Simulation summary

[LDA] orthorhombic YGe3 (Cmcm, no. 63), (010) facet: γ_surf = 1.17 J m-2
[PBEsol] SnWO4 (P213), (100) surface: γ_surf = 0.27 J m-2
[r2SCAN] Ca2MgPd13Si2 (P4/mmm), (100) surface: γ_surf = 1.50 J m-2
[r2SCAN] Pt14CuGe (P2), (12-2) surface: γ_surf = 1.57 J m-2